r2SCAN+rVV10 gives Hg2GaBr (P21/m) a mean Bader charge (Hg) of 0.00 e, a mean Bader charge (Ga) of 0.64 e and a mean Bader charge (Br) of -0.63 e.

r2SCAN predicts that hexagonal Sr5Mg18Si13 (P-62m) has a mean Bader charge (Sr) of 1.37 e, a mean Bader charge (Mg) of 1.53 e and a mean Bader charge (Si) of -2.64 e.